Task: estimate the HSE06 on r2SCAN geometries result for an O atom (bonded to 1 Ga and 2 Zn; 3.05 Å from the defect) at an O vacancy (charge 0; the missing O was bonded to 2 Ga and 1 Zn; nearest metals Ga at 1.5 Å, Ga at 1.6 Å, Zn at 3.3 Å, Ga at 3.3 Å and Ga at 3.5 Å) in non-crystalline Ga-Zn oxide of metal composition Ga:Zn = 2:1 (remark: such values missed their lab check; a learned potential made the glass).
Answer: quadrupole coupling C_Q of ¹⁷O 4.14 MHz

Q: What does DFT (LDA) give for a bilayer of SnSSe (Se-Sn-S from the bottom) on PtSe2 sliding from AbC AcB to AbC BaC stacking (sites lettered from the bottom, anions in capitals, strained to a common lattice) (remark: not checked against measurements; rough, as the gap is nearly or fully closed; the LDA lacks long-range dispersion)?
A: The interlayer binding energy (in AbC BaC stacking) is 13.03 meV/Å².